Computed values

Crystal & Space group & System & Theory & Remark & a_iso(⁷³Ge) [MHz] & ⁷³Ge anisotropic hf coupling A_aniso (A∥ = A_iso + 2A_aniso) [MHz] \\
\hline
rutile germanium dioxide & - & Hg(Ge), charge 0, spin 1, about D2h symmetry, nucleus: Ge with 6 O at 1.84 to 1.93 Å, 2.95 Å from the atom with the most spin, mean of 2 alike & HSE & the isotropic part lacks core polarization & 6.27 & -0.05 \\
diamond-cubic germanium & Fd-3m & Ga(Ge)–S(Ge), at the measured lattice, charge 0, spin 1/2, about C3v symmetry, nucleus: Ge with 3 Ge at 2.45 to 2.46 Å and 1 S at 2.48 Å, with the most spin, mean of 3 alike & PBEsol on HSE06 geometries & the cell is far too small for this state; sensitive to the k-mesh; the isotropic part lacks core polarization & -36.2 & -3.22 \\